Calculated properties

According to LAK on r2SCAN geometries, a Zn atom (bonded to 3 O and 1 H; to 4 O without the defect; 1.81 Å from the defect) at an O vacancy holding two H (charge 0; as two H on metals; the missing O was bonded to 2 Ga and 1 Zn; nearest metals Ga at 1.8 Å, Ga at 2.1 Å, Zn at 2.1 Å, Ga at 3.5 Å and Zn at 3.7 Å) in amorphous ternary oxide containing gallium and zinc in a mole ratio of 1 to 1 (remark: such values missed their lab check; a learned potential made the glass) has a nuclear quadrupole coupling constant C_Q of ⁶⁷Zn of 24.7 MHz. At the PW6B95-D3(BJ)//ωB97X-D3(BJ) level, the pre-reaction complex of the gas-phase protolysis Sn(NH2)3Cl + NH3 → Sn(NH2)4 + HCl (spin singlet) (remark: not checked against measurements) shows a ΔH(298 K) relative to separated reactants of -24.2 kJ mol⁻¹. According to LAK on r2SCAN geometries, an O atom (bonded to 4 Zn; 2.86 Å from the defect) at interstitial H (charge -1; as a hydroxyl; nearest metals Zn at 2.4 Å, Zn at 2.4 Å, Ga at 2.5 Å, Zn at 2.9 Å and Zn at 3.1 Å) in amorphous Ga-Zn oxide (Ga:Zn = 1:2) (remark: such values missed their lab check; a learned potential made the glass; metals trap two of the electrons, and in HSE06 such forms are almost never as stable as charge +1; includes a lasting rearrangement of the glass) has a C_Q(¹⁷O) of -1.25 MHz. At the r2SCAN+rVV10 level, wurtzite ZnO alloyed with Cd at 8.33% of the cation sites ((0001) epitaxial film, +3% biaxial strain, alloy modeled by one Zn44Cd4O48 SQS) shows an average Born effective charge of Zn perpendicular to the c axis of 2.14 e, a mean Z*33 of Zn (3 ∥ c) of 2.13 e, an average Born effective charge of Cd perpendicular to the c axis of 2.22 e, a mean Z*33 of Cd (3 ∥ c) of 2.25 e, an average Born effective charge of O perpendicular to the c axis of -2.15 e and a mean Z*33 of O (3 ∥ c) of -2.14 e. According to PBEsol ΔSCF on r2SCAN+rVV10 geometries, a C atom (in C2H6Al; bonded to 3 H and Al; one of 2 alike) of the adsorbed product of the step O-H* + AlMe3 → O-AlMe2* + CH4 on α-quartz SiO2(10-10) with 7.6 vicinal OH/nm² (adsorption density 0.76 nm⁻²) (remark: not checked against measurements; the product may have lower forms) has a C 1s binding energy shift relative to C bonded to 3 H and Al in gas-phase trimethylaluminum of -0.90 eV. According to HISS + one-dimensional multiphonon theory with HSE06 coupling, a P atom occupying a Si lattice site in Si2N2O in #36 (N↑ − N↓ equivalent to 0 μB at q = +1 and 1 μB at q = 0) (remark: one charge is never the lowest (negative U); the carrier changes its orbital on the way; from an extrapolated curve; other routes probably dominate; such values missed their lab check badly, and real capture can be far faster) has a σn (direct multiphonon, 300 K, q = +1) of 3.7e-15 cm². According to r2SCAN, S trapped at a vacancy of Ni in Ni3Si in #221 (S with 11 Ni and 1 Si neighbors, one Si leaving its site to form the antisite Si_Ni) (remark: rough, from a coarse k-mesh) has a relaxation volume of 4.3 Å^3. At the r2SCAN ΔSCF on r2SCAN+rVV10 geometries level, a surface Cu atom (bonded to 9 Cu, and to C and Co of the adsorbate; 0.1 Å above the adsorbate-free surface's top heavy atom; one of 2 alike) beside the adsorbed product of the step CCTBA → CO* + C11H10Co2O5* (CCTBA dissociates at its Co-C bond) on pristine copper (111) substrate (adsorption density 1.14 nm⁻²) (remark: its lab check passed, but had no case like this; the product may have lower forms) shows a BE(Cu 2p3/2) relative to the Fermi edge with single-line experimental calibration of 932.83 eV, a Cu 2p3/2 CLS relative to the substrate component of 0.03 eV, an initial-state contribution to the Cu 2p3/2 core-level shift relative to the substrate peak of 0.05 eV and a final-state contribution to the Cu 2p3/2 core-level shift relative to the substrate peak of -0.02 eV. According to HSE06, a Cd atom occupying an Al lattice site in AlN (charge 0, spin 1/2, about C3v symmetry, nucleus: N with 4 Al at 1.91 to 1.92 Å, 5.22 Å from the atom with the most spin) has a ¹⁴N HFC principal value Aii (lowest in magnitude) of 1.59 MHz, a ¹⁴N HFC principal value Aii (second largest in magnitude) of 1.59 MHz, a ¹⁴N hyperfine A-tensor eigenvalue with the largest absolute value of 3.72 MHz and a core contribution to A_iso(¹⁴N) of -0.64 MHz. According to r2SCAN, Ti on the Ru site at the coincidence interface between RuAl(110) and O-terminated α-quartz SiO2(0001) (substitutional at the most loosely packed Ru site, 1.26 nm² per solute, 10:6 supercell matching, rotation 0°, in-plane strain in SiO2 of 1.1% and -1%) (remark: not checked against measurements; an idealized interface, with no sites tried inside the SiO2; the partner has distorted; may not be fully relaxed; the host has moments that may be an artifact; the interface was relaxed in a higher electronic state) has a ΔE_seg from a substitutional site in bulk RuAl (negative = attractive) of -1.55 eV. At the HSE06 level, a H interstitial defect complexed with a F interstitial defect in GaN (total magnetization (μB): 1 for q = +1, 0 for q = 0, metastable minimum for q = 0) (remark: the same atoms are lower as another defect; such energies were too low in their lab check) shows a vertical emission energy for radiative electron capture at charge state +1 of 0.77 eV and a vertical valence-band-to-defect transition energy, initial charge +1 of 2.45 eV. At the LAK on r2SCAN geometries level, an O atom (bonded to 1 In and 2 Ga; 3.36 Å from the defect) at an O vacancy holding one H (charge -1; as H on metal; the missing O was bonded to 1 In and 2 Ga; nearest metals Ga at 1.6 Å, In at 1.7 Å, Ga at 2.1 Å, Ga at 3.2 Å and Ga at 3.8 Å) in amorphous ternary oxide containing indium and gallium in a mole ratio of 1 to 2 (remark: such values missed their lab check; a learned potential made the glass; metals trap two of the electrons, and in HSE06 such forms are almost never as stable as charge +1) shows a C_Q(¹⁷O) of 4.44 MHz. At the DD-r2SCAN level, F on O's site next to a vacancy of O in alpha-Al2O3 in R-3c (net spin 0 μB at charge +1 and 1 μB at charge 0, in a metastable form at charge +1) (remark: such barriers missed their lab check, and real ones can be far lower) shows a Marcus electron-capture barrier, q = +1 of 0.04 eV. According to r2SCAN, Cl substituting for Co at the coincidence interface of B20 CoSi(001) with TiN(001) (one solute per 0.77 nm² of interface, lattice-matched at 4:9 surface cells with a 0° twist, mismatch strain of -2.4% and -2.4% taken up by TiN) (remark: not checked against measurements; an idealized interface, with no sites tried inside the TiN; r2SCAN probably overstates its magnetism; the host has moments that may be an artifact; the interface was relaxed in a higher electronic state) has an impurity segregation energy to the cleaved TiN face from substitutional solution in bulk CoSi (negative favours segregation) of -8.21 eV. According to HISS, a regular Si atom (as a self-trapping site) near the interface of SiO2 on Si(110) (4.0 Å from interface 2 in a-SiO2, coordinated by 4 O) (remark: one site in one model; shallow levels aren't counted) has a stable charge q for EV ≤ EF ≤ EC of Si of 0.00 e. According to RPBE on PBEsol geometries, Y on Ta's site at the 1/2⟨111⟩ edge dislocation in Ta in Im-3m (Burgers vector 1/2⟨111⟩, line along ⟨112⟩, glide plane (110), one defect per 8.0 Å of line) (remark: the same calculation in r2SCAN missed its lab check) has a defect–dislocation binding energy, positive for attraction of 1.19 eV. According to HISS, interstitial O in amorphous In-Ga-Zn-O with an In:Ga:Zn atomic ratio of 10:1:1 (site where the 0 charge state forms a peroxide anion, each O coordinated to two In, at 2.17 and 2.21 Å for one O and 2.16 and 2.24 Å for the other) (remark: a learned potential made the glass; not checked against measurements, and a related check on crystals missed; a single hole may be bound too weakly; one site in one model) has a (-2/-1) defect level below the bottom of the conduction band of 1.29 eV and a (-2/-1) defect level above the top of the valence band of 1.66 eV. According to ωB97M-V/C-PCM//B3LYP-D4, H3PO4 attack on a Si(OH)2F-OSi(OH)3 cluster representing SiO2 with Si–O bond rupture in aqueous medium (4 additional explicit water molecules, 1 M etchant, associative pathway, not the lowest path found) (remark: this method missed its lab check) has a free energy of activation ΔG_act (25 °C, max. rise from reactants or any prior minimum) of 81.3 kJ mol⁻¹. At the r2SCAN+rVV10 level, the Al(111)/wz-Al0.67Sc0.33N(0001)/Al(111) heterostructure under short-circuit conditions (8 cation planes thick, ordered alloy with zigzag chains of the rarer cation, fcc Al strained to fit the film, abrupt single-domain model, polarized from bottom to top, with one N vacancy in the layer of cation plane 4 from the bottom, one per 55 Å², neutral cell, planes counted from the interface that the polarization points away from) (remark: not checked against measurements; an electrode reconstructed) shows a mean QTAIM charge of the cations in cation plane 7 of 2.22 e and a mean QTAIM charge of the cations in cation plane 8 of 2.03 e. According to r2SCAN-D4//ωB97X-D3(BJ), the reactant complex of the gas-phase ligand exchange GaH(C2H5)2 + BH3 → GaH2(C2H5) + BH2CH2CH3 (singlet) (remark: not checked against measurements) has a ΔH(298 K) relative to separated reactants of -164.9 kJ mol⁻¹. At the PW6B95-D3(BJ)//ωB97X-D3(BJ) level, the vapor-phase ligand metathesis of RhF6 with In(CH3)3 giving Rh(CH3)F5 and In(CH3)2F (remark: not checked against measurements; a species has a lower, rearranged form; a species is a high-lying quartet, not what would really form) shows a ΔrH(298 K) of -200.4 kJ mol⁻¹. According to optB86b-vdW on r2SCAN geometries, a Cd atom occupying a N lattice site in NbN in #187 (rich limits from the elemental reference phases or the onset of spontaneous vacancy formation, neglecting secondary compound phases) (remark: not checked against measurements; a structure wasn't relaxed in its final electronic state) has a dissolution energy of Cd from bulk Cd (Nb-rich) of 9.76 eV and a dissolution energy of Cd from bulk Cd (N-rich) of 12.43 eV. According to HSE06 (partly with r2SCAN force constants) + T-matrix, a Mo atom occupying a C lattice site in 4H-SiC (4H polytype, hexagonal C site, charge state +2, Mo relaxed off-center, resembling a vacancy-interstitial pair) (remark: not checked against measurements; the defect's scattering is probably a little low; a charged defect's resonance can depend on the cell's size; from a small supercell, whose images affect the defect strongly) has a lowest resonant phonon-scattering frequency, sharp or broad, from the scattering phase shifts of 3.3 THz. According to binary-encounter-Bethe (BEB) theory on G0W0 levels//ωB97X-D3(BJ), gaseous Co(EtCp)(OH) (name: (ethylcyclopentadienyl)(hydroxo)cobalt) (remark: not checked against measurements) has a maximum total electron-impact ionization cross section of 22.6 Å² and a position of the maximum in the electron ionisation cross-section of 82 eV.